Computed values

Compound & Symmetry & Case & Functional & Density of states within about 0.4 eV of the Fermi level [states/eV per atom] \\
\hline
In6 N5 P1 & P3m1, trigonal & (0001) in-plane biaxial strain of +1.6%, no out-of-plane cell relaxation & DFT-LDA & 0.067 \\
C2 Ge4 Pb1 Si5 & Pm, monoclinic & in the unit cell of SnSi$_{5}$C$_{2}$Ge$_{4}$ & GFN1-xTB (tight binding) & 0.280 \\